Calculations on VNiSi (No. 62) (+2.4% uniaxial strain along [001]) with r2SCAN yield a longest distance from Si to its first shell of neighbours of 2.548 Å and a mean transverse strain of -0.799 %.
With RPA@r2SCAN, we obtain for Nb$_{4}$VRh$_{5}$ (No. 123) an energy of formation of -0.4 eV per atom.
With TPSS, we obtain for LaYSbBi (No. 160) a calculated band gap of 0.0 eV.
Calculations on ordered Mg$_{1.5}$Cd$_{0.5}$Hf$_{2}$Ni$_{3}$ (No. 6) with PET-OMat-S (machine-learned potential) yield a volume of 17 Å³ per atom.
With PBEsol+D4, we obtain for CeAs$_{5}$ (No. 11) (on the lattice of CeP5) a density of states within about 0.4 eV of the Fermi level of 1.019 states/eV per atom.
With BLYP, we obtain for manganese(II) hexafluorotitanate (MnTiF$_{6}$) (No. 148) a calculated band gap of 1.0 eV.
Calculations on MgLi$_{2}$SiSe$_{4}$ (No. 121) with HSEsol yield a calculated band gap of 3.2 eV.
With PBEsol+DMFT, we obtain for LaCoZn3 (Pm-3m) (at 10 GPa) a largest lasting moment of a d shell in the paramagnet of 0.225 μB, a largest instantaneous moment of a d shell of 1.292 μB and a mass enhancement of the quasiparticles of 1.236.
Calculations on C$_{3}$H$_{20}$Cl$_{2}$N$_{2}$O$_{5}$Pt (No. 2) (at 1.5 GPa) with r2SCAN+D3(BJ) (remark: doubtful: two programs disagree under rVV10) yield a change in volume of -7.384 %.
With SevenNet-l3i5 (machine-learned potential), we obtain for TaNbNi (No. 129) a shear modulus (Hill average) of 43.35 GPa, a Young's modulus (Hill average) of 122.1 GPa, an elastic constant C11 of 260.4 GPa, an elastic constant C12 of 197.1 GPa, an elastic constant C13 of 199.5 GPa and an elastic constant C33 of 298.6 GPa.
With BLYP+D3, we obtain for HP1-silicon(IV) sulfide (+3.6% shear strain between [010] and [100]) (remark: doubtful) a mean electron mass of 0.63 electron masses.
With r2SCAN+D3(BJ), we obtain for AsSe$_{2}$ (No. 166) a volume of 23 Å³ per atom.